With r2SCAN+U+rVV10, we obtain for monoclinic Cu4GeO6 (C2, No. 5) an atomic volume of 12.4 Å^3/atom. With r2SCANh, we obtain for monoclinic MgAl2Si34C36 (Cm, No. 8) an atomic volume of 10.4 Å^3/atom. Calculations on orthorhombic K2Ca9Ni6Ru18P24 (C222, No. 21) with r²SCAN yield an atomic volume of 17.0 Å^3/atom. With HSE06, we obtain for orthorhombic Hg2SiO4 (Fddd, No. 70) an atomic volume of 15.1 Å^3/atom.